formula, space group, case, method, result, observed
WMn, "Cmmm, no. 65", -, DFT-PBE, crystallographic density Dx 14.26 g/cm3; mean nearest-neighbor separation 2.584 Å; a-axis length 3.138 Å; unit-cell parameter b 4.317 Å; c lattice constant 4.106 Å; ⟨d⟩ from the W site to its 14 NNs 2.800 Å, -
NiCoB₂, "P2₁/m, no. 11", -, DFT-PBEsol, crystallographic density Dx 7.500 g/cm3; mean nearest-neighbor separation 1.934 Å; a-axis length 3.881 Å; unit-cell parameter b 2.982 Å; c lattice constant 5.611 Å; lattice angle β of the conventional cell 108.3 deg, -
MnFePdNi, "Pmmm, no. 47", -, DFT-PBE, crystallographic density Dx 8.724 g/cm3; mean nearest-neighbor separation 2.627 Å; a-axis length 3.648 Å; unit-cell parameter b 3.781 Å; c lattice constant 3.807 Å; ⟨d⟩ from the Pd site to its 12 NNs 2.649 Å, -
WTe₃O₁₂, "Pmm2, no. 25", -, rev-vdW-DF2, crystallographic density Dx 6.578 g/cm3; mean nearest-neighbor separation 1.888 Å; a-axis length 3.782 Å; unit-cell parameter b 3.862 Å; c lattice constant 13.11 Å; ⟨d⟩ from the Te site to its 5 NNs 1.959 Å, -
ordered In₀.₂₅Al₀.₇₅As, "Amm2, no. 38", -, DFT-PBEsol, crystallographic density Dx 4.261 g/cm3; mean nearest-neighbor separation 2.477 Å; a-axis length 4.090 Å; unit-cell parameter b 8.177 Å; c lattice constant 11.55 Å; ⟨d⟩ from the In site to its 4 NNs 2.589 Å, -
HfZrSe4, P21/c, -, DFT-PBEsol, crystallographic density Dx 6.643 g/cm3; mean nearest-neighbor separation 2.620 Å; a-axis length 6.988 Å; unit-cell parameter b 6.629 Å; c lattice constant 6.986 Å; lattice angle β of the conventional cell 115.2 deg, -
ScGa₂In₃N₆, "Cm, no. 8", -, DFT-PBEsol, crystallographic density Dx 6.143 g/cm3; mean nearest-neighbor separation 2.028 Å; a-axis length 12.54 Å; unit-cell parameter b 3.393 Å; c lattice constant 8.045 Å; lattice angle β of the conventional cell 104.5 deg, -
ZrHf₂N₄, "Pm, no. 6", -, DFT-PBE, crystallographic density Dx 7.403 g/cm3; mean nearest-neighbor separation 2.058 Å; a-axis length 8.140 Å; unit-cell parameter b 3.631 Å; c lattice constant 8.517 Å; lattice angle β of the conventional cell 116.0 deg, -
In3GaNAs3, Pm, -, DFT-PBE, crystallographic density Dx 5.593 g/cm3; mean nearest-neighbor separation 2.350 Å; a-axis length 6.729 Å; unit-cell parameter b 4.065 Å; c lattice constant 7.088 Å; lattice angle β of the conventional cell 90.46 deg, -
LiBiHfTiO₆, "F-43m, no. 216", -, DFT-PBEsol, crystallographic density Dx 7.256 g/cm3; mean nearest-neighbor separation 2.107 Å; a-axis length 7.898 Å; ⟨d⟩ from the Li site to its 12 NNs 2.793 Å, -
willemite-II Si₃N₄, "I-43d, no. 220", -1.5% axial strain in the [001] direction, DFT-PBE, crystallographic density Dx 3.429 g/cm3; mean nearest-neighbor separation 1.752 Å; minimum first-shell coordination distance d_min of Si 1.752 Å; largest Si–ligand distance in the first coordination shell 1.755 Å; mean lateral strain ε_lat 0.508 %, "unstrained Si3N4 (β, P63/m): density 3200 kg/m³, or 3.2 g/cm³"
Au₂C₃I, "R-3m, no. 166", -, DFT-PBEsol, crystallographic density Dx 9.792 g/cm3; mean nearest-neighbor separation 2.109 Å; a-axis length 6.247 Å; c lattice constant 16.76 Å; ⟨d⟩ from the C site to its 3 NNs 2.108 Å, -